Formula	Symmetry	System	Functional	Remark	Surface formation energy [J m-2]
Ni7 Zr2(001) slab	C2/m, no. 12	film thickness 17.9 Å	LDA	doubtful: it includes the strain energy of another functional's geometry	2.67
SrTiO3	P21/m	(010) surface, 3.8 Å film	r2SCAN	-	0.77
Ca2Pt2In	C2/c	(100) surface, 19.3 Å film	BEEF-vdW	doubtful: it includes the strain energy of another functional's geometry	0.92
ScIrCoGa	F-43m	(110) surface, 8.6 Å film	r2SCAN	doubtful: the cells may be in different spin or electronic states, so their differences needn't come from the stated change	1.91
Al2 Ga3 P5(100) slab	Imm2, no. 44	film thickness 7.7 Å	HSE06	-	0.91
Cd2 Hg1 Se1 Te2(010) slab	Cmc21, no. 36	film thickness 7.8 Å	HSE06	-	0.17
Ge1 Ni2 Zn2(10-10) slab	P-3m1, no. 164	film thickness 10.2 Å	BEEF-vdW	doubtful: it includes the strain energy of another functional's geometry	1.41
Mg5 Pd6 Sn1(001) slab	P2/m, no. 10	film thickness 19.9 Å	HSE06	doubtful: it includes the strain energy of another functional's geometry	1.19
C2 Hf2 N3 Zr3(110) slab	I4/mmm, no. 139	film thickness 9.2 Å	rev-vdW-DF2	doubtful: it includes the strain energy of another functional's geometry	1.89
La2Sc2Sb2P	I4/mmm	(100) surface, 4.8 Å film	HSE06	doubtful: it includes the strain energy of another functional's geometry	0.79
Mo2 Nb1(10-10) slab	P-3m1, no. 164	film thickness 15.5 Å	r2SCAN	-	2.99
In1 Nb5(110) slab	P4/mmm, no. 123	film thickness 9.6 Å	r2SCAN	-	2.03
Ag6 Cu1(11-20) slab	R-3m, no. 166	film thickness 4.3 Å	HSE06	doubtful: it includes the strain energy of another functional's geometry	0.95
Hf1 Mg1 Zn1 Zr1(110) slab	P4mm, no. 99	film thickness 8.7 Å	HISS+SOC	doubtful: it includes the strain energy of another functional's geometry	1.58
Fe1 Mg1 Sc2(110) slab	P4/mmm, no. 123	film thickness 4.4 Å	MACE-MPA-0 (machine-learned potential)	-	1.07
Au5 Sc1(10-10) slab	P-62m, no. 189	film thickness 17.3 Å	WC	doubtful: it includes the strain energy of another functional's geometry	1.50
N4 Nb2 V1 Zr1(100) slab	Imm2, no. 44	film thickness 4.5 Å	HSE06	doubtful: it includes the strain energy of another functional's geometry	2.65
Ge2 Hf3 Ni1(100) slab	Pnma, no. 62	film thickness 5.3 Å	vdW-DF3-opt2	doubtful: it includes the strain energy of another functional's geometry	2.09
C4 Ti3 W1(100) slab	I4/mmm, no. 139	film thickness 4.3 Å	r2SCAN	-	1.79
As2 Mg2 Y1(11-20) slab	P-3m1, no. 164	film thickness 10.7 Å	HSEsol	doubtful: it includes the strain energy of another functional's geometry	0.98
MgCdTe2	Pmn21	(100) surface, 11.4 Å film	PBEsol	-	0.29
ZrRuNiIn	F-43m	(110) surface, 6.7 Å film	PBEsol	-	1.72
Ba1 Pt3(10-10) slab	R-3m, no. 166	film thickness 3.9 Å	PBEsol	-	1.30
Ir3 Zn1(100) slab	I4/mmm, no. 139	film thickness 9.6 Å	PBEsol	-	2.81
Al2 Rh1 Ta1(110) slab	P4/mmm, no. 123	film thickness 12.4 Å	HSEsol	doubtful: it includes the strain energy of another functional's geometry	2.37
Ag4 Sc1 Ti1(101) slab	P4/mmm, no. 123	film thickness 12.8 Å	HSE12	doubtful: it includes the strain energy of another functional's geometry	1.42
CsCuF3	I4/mcm	(100) surface, 6.5 Å film	HSE06	doubtful: it includes the strain energy of another functional's geometry	0.21
Ca2 Zn3(100) slab	Immm, no. 71	film thickness 8.8 Å	HSE06	doubtful: it includes the strain energy of another functional's geometry	0.81
Pb4S3Se	P21/m	(001) surface, 11.9 Å film	MS2	doubtful: it includes the strain energy of another functional's geometry	0.21
Ag2 Cd1 Ge1 Se3 Te1(010) slab	Cm, no. 8	film thickness 4.2 Å	PBEsol	-	0.43
Ca1 Hg1 I2(11-20) slab	R-3m, no. 166	film thickness 19.7 Å	HSE06	-	0.16
TiNi4Cu3	I4/mmm	(100) surface, 5.5 Å film	HSE06	doubtful: it includes the strain energy of another functional's geometry	1.97